Calculations on Ti₇Ni₄SiB₁₂ [Pmmm, no. 47] with r2SCAN yield a formation energy from the elements of -0.91 eV atom⁻¹. With r2SCAN, we obtain for Th₂O₂S [P3̄m1, no. 164] a formation energy from the elements of -3.24 eV atom⁻¹.